DFT results

At the DFT-r2SCAN level, Pd4AlSi [Pmc21] shows a calculated band gap of 0.00 eV.